| formula | system | theory | Ti-F bond length (min) [Å] | d$_{max}$(Ti–F) [Å] | Ti-O bond length (min) [Å] | d$_{max}$(Ti–O) [Å] | Ti–O(ads) bond length [Å] |
|---|---|---|---|---|---|---|---|
| fluorinated anatase TiO2(101), with 5.2 terminal F and 5.2 bridging F per nm² | surface Ti atom (bonded to 2 F and 4 O, and to O of the adsorbate; 1.5 Å below the adsorbate-free surface's top heavy atom) beside intact adsorbed HCOOH, coverage 0.86 per nm² | r2SCAN+rVV10 | 1.76 | 1.99 | 1.91 | 2.14 | 2.19 |